First-principles data

Ba on GaAs(110) / r²SCAN with HSE06 band edges (remark: this method failed a lab check: a barrier's change between two contacts on one III–V crystal; this method failed a lab check: a barrier's change between two nitrides or other such compounds on Si or Ge) / electron injection barrier: 0.64 eV / hole injection barrier: 0.58 eV; vs experimental value: Ba on GaAs: Schottky barrier for electrons = 1.05 eV ((100) face, n-type, clean surface, C-V)
I4/mmm Pt2Si(101) on C2/m Al2O3(100) / r²SCAN+rVV10 with HSE06 band edges (remark: this method failed a lab check: a barrier's change between two metals on one substrate) / electron injection barrier: 3.14 eV / hole injection barrier: 3.50 eV
monoclinic TaSb2 (10-1) contact on orthorhombic MoO3 (100) / r²SCAN+rVV10 with HSE06 band edges (remark: this method failed a lab check: a barrier's change between two metals on one substrate) / electron injection barrier: 0.29 eV / hole injection barrier: 2.92 eV
Ti2In5/AlAs (001) Schottky junction / r²SCAN with HSE06 band edges (remark: this method failed its lab check) / electron injection barrier: 0.71 eV / hole injection barrier: 1.28 eV
Sr5Ge3/Ge (110) Schottky junction / r²SCAN with HSE06 band edges / electron injection barrier: 0.56 eV / hole injection barrier: 0.10 eV
P6222 NbSi2(0001) on P3121 GeO2(10-10) / r²SCAN+rVV10 with HSE06 band edges (remark: this method failed a lab check: a barrier's change between two metals on one substrate) / electron injection barrier: 1.33 eV / hole injection barrier: 4.10 eV
tetragonal Zr5Te4 (110) contact on trigonal Si3N4 (10-10) / r²SCAN+rVV10 with HSE06 band edges (remark: this method failed a lab check: a barrier's change between two metals on one substrate) / electron injection barrier: 2.83 eV / hole injection barrier: 3.31 eV
Ni3Si/Si (110) Schottky junction, with B segregation / r²SCAN with HSE06 band edges (remark: this method failed its lab check) / electron injection barrier: 0.65 eV / hole injection barrier: 0.47 eV
Fe (110) on Zr-ended CaZrO3 (010) / r²SCAN+rVV10 with HSE06 band edges / electron injection barrier: 2.04 eV
TaPt3/c-BN (001) Schottky junction / r²SCAN with HSE06 band edges (remark: this method failed its lab check) / electron injection barrier: 3.56 eV / hole injection barrier: 2.22 eV
HfB2/GaAs (001) Schottky junction / r²SCAN with HSE06 band edges (remark: this method failed a lab check: a barrier's change between two contacts on one III–V crystal; this method failed a lab check: a barrier's change between two nitrides or other such compounds on Si or Ge) / electron injection barrier: 0.32 eV / hole injection barrier: 0.90 eV
V2H/ZnO (10-10) Schottky junction / r²SCAN with HSE06 band edges (remark: this method failed its lab check) / electron injection barrier: -0.17 eV / hole injection barrier: 2.67 eV
amorphous Er0.6Al0.4O1.09N0.27 in contact with GaN / r²SCAN with hybrid band edges (remark: a learned potential made the glass; this method failed a lab check: barrier for electrons; 4f levels left out) / electron tunneling barrier: 1.287 eV
ZrOs/diamond (110) Schottky junction / r²SCAN with HSE06 band edges (remark: this method failed its lab check) / electron injection barrier: 4.29 eV / hole injection barrier: 1.01 eV
AuGa2/In2AsP (001) Schottky junction / r²SCAN with HSE06 band edges (remark: this method failed a lab check: a barrier's change between two contacts on one III–V crystal; this method failed a lab check: a barrier's change between two nitrides or other such compounds on Si or Ge) / electron injection barrier: 0.13 eV / hole injection barrier: 0.62 eV
Fm-3m LaMg3(110) on F-43m AlP(110) / r²SCAN+rVV10 with HSE06 band edges (remark: this method failed a lab check: a barrier's change between two metals on one substrate) / electron injection barrier: 0.48 eV / hole injection barrier: 1.78 eV
ML h-BN in contact with Mo (100) / r²SCAN+rVV10 with HSE06 band edges / electron injection barrier: 1.875 eV / hole injection barrier: 3.746 eV
P6/mmm TaB2(10-12) on P-4m2 InGaSb2(001) [zincblende (100)] / r²SCAN+rVV10 with HSE06 band edges (remark: this method failed a lab check: a barrier's change between two metals on one substrate) / electron injection barrier: -0.22 eV / hole injection barrier: 0.33 eV
Cu (001) on corundum-type Ga2O3 (0001) / r²SCAN+rVV10 with HSE06 band edges / electron injection barrier: 1.63 eV; vs experimental value: Cu on Ga2O3 (β): Schottky barrier for electrons = 0.98 eV (6e+16 carriers per cm³, n-type, plain Schottky diode, ideality factor 1.05, I-V)
PdBi2 on InAlAs2(001) / r²SCAN with HSE06 band edges (remark: this method failed its lab check) / electron injection barrier: 0.64 eV / hole injection barrier: 0.72 eV
tetragonal NbRu (101) contact on cubic SrS (100) / r²SCAN+rVV10 with HSE06 band edges (remark: this method failed a lab check: a barrier's change between two metals on one substrate) / electron injection barrier: 0.32 eV / hole injection barrier: 3.09 eV
amorphous Ga0.8Si0.2O1.16N0.29 in contact with GaAs / r²SCAN with hybrid band edges (remark: a learned potential made the glass; this method failed its lab check) / electron tunneling barrier: 0.278 eV / hole tunneling barrier: 2.839 eV
ML HfSe2 in contact with WSi2 (110) / r²SCAN+rVV10 with HSE06 band edges (remark: this method failed a lab check: a barrier's change between two contacts, against spectra) / electron injection barrier: 0.235 eV / hole injection barrier: 0.901 eV
Fe2P-type Pd2Si (11-21) contact on rutile-type CoF2 (101) / r²SCAN+rVV10 with HSE06 band edges (remark: this method failed a lab check: a barrier's change between two metals on one substrate) / electron injection barrier: 2.47 eV / hole injection barrier: 2.50 eV